Calculated properties

Compound & Symmetry & Case & Method & net spin moment [μB/atom] \\
\hline
TiCu$_7$ & Fm$\bar{3}$m & - & GGA-PBEsol & 0.08 \\
NiV & Pm$\bar{3}$m & - & r²SCAN & 1.21 \\
Ti5Co & P4/mmm & - & r²SCAN+SOC & 0.04 \\
CsCl-type cobalt monosilicide & Pm$\bar{3}$m & -1.5% biaxial strain in the (001) plane & MVS & 0.35 \\